crystal & case & method & remark & result \\
\hline
surface-fluorinated (1̄11)-oriented monoclinic HfO₂ (fluorine areal density 18.3 nm⁻²) & C atom (bonded to 2 H, C and Zn; C-C 1.53 Å, C-Zn 1.92 Å) of intact adsorbed ZnEt2, coverage 0.76 per nm² & HSE06 ΔSCF on r2SCAN+rVV10 geometries & not checked against measurements; the surface is metastable, as it has a lower form; a bond of the surface opens & CLS of C 1s relative to C bonded to 2 H, C and Zn in diethylzinc vapour -0.42 eV \\
SiO₂(101) (α-cristobalite, 4.9 single silanols/nm²) & band of the Hf-O stretch of OH bonded to Hf (one mode per cell) at the reacting site before the step Hf-O-H* + Ti(OMe)4 → Hf-O-Ti(OMe)3* + MeOH (earlier: HfCl4 binds at O-H and loses Cl as HCl, then H2O replaces the grafted group's Cl with OH, releasing HCl (three times)), 1.6 nm² cell & PBEsol & not checked against measurements; less sure, as it couples to atoms that were held & out-of-plane IR intensity per cell 71 km/mol \\